First-principles data

DD-PBE0 on r²SCAN+rVV10 geometries run on Ruddlesden–Popper (RP) compound Sr₃Ti₂O₇, (001) film clamped to the lattice of LaNiO3, space group Ccce (remark: not checked against measurements) finished: calculated energy band gap = 3.81 eV
PBEsol run on antipolar orthorhombic (Pbca) HfO2 with Ca on 3.12% of the cation sites and compensating vacancies on 1.56% of the O sites, clamped to the polar phase's (111) plane at +3% biaxial strain, in its own lowest orientation, one quasi-random Hf31CaO63 cell (remark: not checked against measurements) finished: calculated energy band gap (counting any defect levels) = 4.09 eV
DD-PBE0 on r²SCAN+rVV10 geometries run on 4-formula-unit SrTiO₃ perovskite supercell with 1 Ba substituted for Sr, (001) film at +3% biaxial strain, space group Pmm2 (remark: not checked against measurements; for one orientation of the dopants; its symmetry isn't settled) finished: calculated energy band gap = 3.89 eV
HSE06 on r²SCAN+rVV10 geometries run on layered hexagonal (held flat) AlN with Ge on 18.8% of the cation sites and compensating vacancies on 6.25% of the cation sites, stress-free, one quasi-random Al36Ge9N48 cell (remark: this method missed its lab check) finished: calculated energy band gap (counting any defect levels) = 3.55 eV
HSE06 on r²SCAN+rVV10 geometries run on perovskite polymorph of BaTiO₃, (001) film, 0% epitaxial strain, R3m structure (remark: not checked against measurements) finished: calculated energy band gap = 3.86 eV
HSE06 on r²SCAN+rVV10 geometries run on orthorhombic antipolar polymorph of HfO₂ with Pbca symmetry, lattice-matched to the polar phase's (001) plane under -3% biaxial strain, in its own preferred orientation by energy (remark: not checked against measurements) finished: calculated energy band gap = 6.08 eV
r²SCAN+rVV10 run on t-ZrO₂:Dy (P42/nmc) with 18.8% Dy on the cation sublattice and 4.69% charge-compensating V_O on the O sublattice, 0 GPa, Zr₂₆Dy₆O₆₁ quasirandom supercell, single configuration (remark: not checked against measurements; nearer to cubic than to tetragonal; 4f levels left out) finished: calculated energy band gap (counting any defect levels) = 4.27 eV
DD-PBE0 on r²SCAN+rVV10 geometries run on anatase TiO₂ supercell of 8 formula units with 1 In substituting for Ti and 1 Cl for O, most stable of the configurations tested, unstressed, P1 space group (remark: not checked against measurements; functionals give different forms of the anatase cell) finished: calculated energy band gap = 4.12 eV
r²SCAN+rVV10 run on gadolinium-doped Hf₀.₅Zr₀.₅O₂, antipolar orthorhombic phase (Pbca), 6.25% of cation sites doped, 1.56% of oxygen sites vacant as compensation, in-plane lattice fixed to the polar phase's (111) plane at +1% biaxial strain, most stable orientation of this phase, one Hf₁₅Zr₁₅Gd₂O₆₃ special quasirandom structure (remark: not checked against measurements; 4f levels left out) finished: calculated energy band gap (counting any defect levels) = 4.00 eV
HSE06 on r²SCAN+rVV10 geometries run on AlN (wurtzite), Lu content 50% of cation sites, stress-free, one Al₂₄Lu₂₄N₄₈ SQS, homogeneous ferroelectric reversal along the path through the layered-hexagonal nonpolar reference finished: calculated energy band gap (at the transition state) = 2.17 eV
PBEsol run on polar orthorhombic (Pca21) Hf0.5Zr0.5O2 with Y on 12.5% of the cation sites and Nb on 12.5% of the cation sites, stress-free, one quasi-random Hf12Zr12Y4Nb4O64 cell (remark: not checked against measurements) finished: calculated energy band gap (counting any defect levels) = 3.04 eV
HSE06 on r²SCAN+rVV10 geometries run on non-polar Pbcn phase of Hf₀.₅Zr₀.₅O₂ with 3.12% of the cations replaced by Zn and 1.56% of the O sites vacant for charge compensation, 0 GPa, Zr₁₆Hf₁₅ZnO₆₃ quasirandom supercell, single configuration (remark: not checked against measurements) finished: calculated energy band gap (counting any defect levels) = 5.23 eV
HSE06 on r²SCAN+rVV10 geometries run on bilayer α-In₂Se₃ with AcBbA BcCaB stacking (tetrahedral sides facing each other), under a normal load of 8 GPa, stacking sequence read from the bottom, uppercase = anion (remark: not checked against measurements; a layer's own planes slip at some shifts, so it may keep its form only by symmetry; the stacking is a saddle in r2SCAN+rVV10 once the layers' own planes may shear) finished: calculated energy band gap = 1.33 eV
PBEsol run on Al-doped rutile TiO₂ with 2 Al replacing Ti and 1 O vacancy per 8 formula units, lowest-energy arrangement considered, -1% biaxial epitaxial strain, (001) film, space group Cm, No. 8 (remark: not checked against measurements) finished: calculated energy band gap = 2.18 eV
r²SCAN+rVV10 run on Pca2₁ ZrO₂ with Ga on 3.12% and Ta on 3.12% of the cation sites, 0 GPa, Zr₃₀GaTaO₆₄ quasirandom supercell, single configuration (remark: not checked against measurements) finished: calculated energy band gap (counting any defect levels) = 4.11 eV
HSE06 run on tetragonal (P42/nmc) ZrO₂ co-doped with Al on 6.25% and Ga on 6.25% of the cation sites, with compensating vacancies on 3.12% of the O sites, 0 GPa, Zr₂₈Al₂Ga₂O₆₂ quasirandom supercell, single configuration (remark: not checked against measurements; the tetragonal cell is distorted, and is tetragonal only on average) finished: calculated energy band gap (counting any defect levels) = 5.41 eV
DD-PBE0 on r²SCAN+rVV10 geometries run on 4-formula-unit SrTiO₃ perovskite supercell with 3 Ba substituted for Sr, lowest arrangement found, (001) film clamped to the lattice of SrVO3, space group P4mm (remark: not checked against measurements; functionals give different forms of the perovskite cell; for one orientation of the dopants) finished: calculated energy band gap = 3.53 eV
HSE06 run on ZrO₂:La,Mo (6.25 and 3.12 cat%, respectively) in the monoclinic P21/c phase, 0 GPa, Zr₂₉La₂MoO₆₄ quasirandom supercell, single configuration (remark: not checked against measurements) finished: calculated energy band gap (counting any defect levels) = 3.66 eV
r²SCAN+rVV10 run on Hf₀.₅Zr₀.₅O₂:C (12.5 cat%) in the monoclinic P21/c phase, 0 GPa, Hf₁₄Zr₁₄C₄O₆₄ quasirandom supercell, single configuration (remark: not checked against measurements) finished: calculated energy band gap (counting any defect levels) = 3.20 eV
HSE06 on r²SCAN+rVV10 geometries run on Ruddlesden-Popper-type Sr₂TiO₄ with hafnium substituting for 1 of the titanium atoms in 4 formula units, space group P4/m, zero stress (remark: not checked against measurements) finished: calculated energy band gap = 3.55 eV
HSE06 on r²SCAN+rVV10 geometries run on Sn-alloyed polar Pca2₁ ZrO₂ with Sn on 12.5% of cation sites, 0 GPa, Zr₂₈Sn₄O₆₄ quasirandom supercell, single configuration (remark: not checked against measurements) finished: calculated energy band gap (counting any defect levels) = 5.31 eV
HSE06 on r²SCAN+rVV10 geometries run on wurtzite-structure Al₀.₇₅Sc₀.₂₅N with 6.25% cation-site occupancy by hafnium and 2.08% charge-compensating metal-site vacancies, no applied stress, one quasirandom Al₃₂Sc₁₂Hf₃N₄₈ supercell, lowest-energy route found for polarity inversion of 48 f.u., path unconstrained finished: calculated energy band gap (at the transition state) = 3.60 eV
HSE06 on r²SCAN+rVV10 geometries run on antipolar Pbca ZrO₂ co-doped with 12.5% Nb on the cation sublattice and 6.25% N on the anion sublattice, 0 GPa, Zr₂₈Nb₄O₆₀N₄ quasirandom supercell, single configuration (remark: not checked against measurements) finished: calculated energy band gap (counting any defect levels) = 3.70 eV
HSE06 on r²SCAN+rVV10 geometries run on anatase TiO₂ supercell of 8 formula units with 1 Bi substituting for Ti and 1 F for O, most stable configuration found, cell and ions fully relaxed, Cm symmetry (remark: not checked against measurements; functionals give different space groups) finished: calculated energy band gap = 2.90 eV
r²SCAN+rVV10 run on anatase cell of 16 TiO₂ units in which gallium replaces 2 of the titanium atoms and 1 oxygen atom is missing, lowest in energy of the arrangements tried, relaxed to σ_ij = 0, P2/m space group (remark: not checked against measurements; its symmetry isn't settled) finished: calculated energy band gap = 2.75 eV
r²SCAN+rVV10 run on 180° domain wall parallel to (112̄0) in BN (wurtzite, P6_3mc), IDB with armchair geometry (remark: not checked against measurements; small changes of the gap are unreliable) finished: calculated energy band gap (of a single domain, on the supercell's k-mesh) = 5.67 eV, calculated energy band gap (with the walls, on the supercell's k-mesh) = 5.64 eV, ΔE_v (relative to single domain) = -0.03 eV, conduction-band edge shift relative to a single domain = -0.06 eV
r2SCAN run on GaN (wurtzite), La content 33.3% of cation sites, (0001) layer biaxially strained by 0%, one Ga₃₂La₁₆N₄₈ quasirandom cell, no configurational averaging (remark: the same calculation in HSE06 missed its lab check) finished: calculated energy band gap (counting any defect levels) = 1.51 eV
HSE06 on r²SCAN+rVV10 geometries run on layered hexagonal (held flat) ZnO with Cd on 4.17% of the cation sites, stress-free, one quasi-random Zn46Cd2O48 cell (remark: this method missed its lab check) finished: calculated energy band gap (counting any defect levels) = 2.62 eV
HSE06 on r²SCAN+rVV10 geometries run on polar orthorhombic (Pca21) HfO2 with uncompensated vacancies on 6.25% of the O sites, stress-free, Hf32O60 cell, uniform polarization reversal with the polar and spacer layers swapping roles finished: calculated energy band gap (at the transition state) = 1.34 eV
HSE06 on r²SCAN+rVV10 geometries run on AlN (wurtzite), Gd content 8.33% of cation sites, (0001) layer biaxially strained by +3%, one Al₄₄Gd₄N₄₈ quasirandom cell, no configurational averaging (remark: this method missed its lab check; 4f levels left out) finished: calculated energy band gap (counting any defect levels) = 4.55 eV
HSE06 run on C-alloyed polar Pca2₁ Hf₀.₅Zr₀.₅O₂ with C on 3.12% of cation sites, 0 GPa, Zr₁₆Hf₁₅CO₆₄ quasirandom supercell, single configuration (remark: not checked against measurements) finished: calculated energy band gap (counting any defect levels) = 5.39 eV
HSE06 on r²SCAN+rVV10 geometries run on wurtzite GaN with Mg on 16.7% of the cation sites and Ti on 16.7% of the cation sites, stress-free, one quasi-random Ga32Mg8Ti8N48 cell, uniform polarization reversal through the layered hexagonal structure finished: calculated energy band gap (at the transition state) = 2.08 eV